Simulation summary

formula  symmetry  system  method  remark  formation energy (against bulk Ni) [eV]
NiAl  Pm-3m  neutral Ni vacancy  optB86b-vdW on r²SCAN geometries  not checked against measurements  1.06